DFT results

At the r2SCAN level, Al4SSe5 [C2/m] shows a mean electron mass of 0.23 electron masses.
According to PBEsol, Mg2SbAs3 [Cmc21] (at 0.5 GPa) has a mean electron mass of 0.35 electron masses.
According to HISS, C6FI2N3O6 [C2, monoclinic] (pressure: 1 GPa) (remark: doubtful) has a mean electron mass of 6.45 electron masses.
According to rVV10, C6H16O4P2 [P-1, triclinic] (pressure: 4 GPa) has a mean electron mass of 0.99 electron masses.